Computed values

| Crystal | Space group | Case | Theory | Remark | Result |
|---|---|---|---|---|---|
| Zr2Sn | - | (100) surface slab, about 8 Å thick | PBEsol | - | lattice constant a 4.072 angstrom; b-axis lattice constant 8.035 angstrom; average nearest-neighbor distance ⟨dNN⟩ 2.918 angstrom; separation of the outermost nuclei along the surface normal 6.397 angstrom |
| In5AlN2As4 | P3m1 | neutral N vacancy (4-fold site), 36-atom cell | HSE06 | - | density of states within about 0.4 eV of the Fermi energy 0.129 states/eV per atom |
| Cs2CuBrCl6 | I4/mmm, No. 139 | (100) surface, 15.0 Å film | HSE06 | - | valence band maximum below the vacuum level 7.45 eV |
| dicesium uranium hexabromide | Fm-3m, No. 225 | (111) surface, 19.1 Å film | r²SCAN | - | net magnetization 0.22 μB/atom |
| Ti3Ta4SiC4 | P3m1, No. 156 | neutral Ti vacancy (VTi) (site 2 of 3), 48-atom cell, from the pure elements | r2SCAN+SOC | doubtful: it includes the strain energy of another functional's geometry | E_f 4.59 eV |
| bcc elemental chromium | - | Mn on a lattice site (MnCr), 1 in 32 | r²SCAN | doubtful: the cells may be in different spin or electronic states, so their differences needn't come from the stated change | lattice constant a 2.961 angstrom; average distance from the dopant site to its 8 nearest neighbors 2.572 angstrom; change in average atomic volume 14.64 % |
| Mn4AlC2As | P-6m2, No. 187 | (11-20) surface, 7.3 Å film | r²SCAN | - | net magnetization 1.34 μB/atom |
| TiCuAl2 | R-3m, No. 166 | (11-20) surface, 5.6 Å film | PBEsol | - | surface energy 1.40 J/m^2 |
| BaPd2Au | R-3m, No. 166 | (10-10) surface, 4.0 Å film | r²SCAN | - | density of states within about 0.2 eV of the Fermi energy 0.423 states/eV per atom |
| Mo5B3 | Fmmm | Ga substituting for B (10-fold site), 1 in 12 | r²SCAN | - | ΔE_sub 0.66 eV |
| La2Ir3CuP4 | C222 | - | r2SCAN+rVV10 | - | density of states within about 0.4 eV of the Fermi energy 0.412 states/eV per atom |
| Nb2WMo6 | C2/m, No. 12 | - | r²SCAN | - | mean atomic volume 16.1 Å^3/atom |